DFT results

Within r2SCAN + spin-orbit coupling, ε-InSe (remark: The undoped crystal's own electrons and holes change the coefficient by 10 μV/K or more up to 10¹⁸ per cm³ at 900 K, and the second set's often at heavier doping and lower temperature too. Those values hang on the gap, and on giving electrons and holes the same relaxation time. r2SCAN usually makes a gap too narrow. HSE06 gives these bands a gap of 1.13 eV) is found to have a undoped Seebeck coefficient (600 K) of -294 μV/K and a undoped Seebeck coefficient (900 K) of -214 μV/K.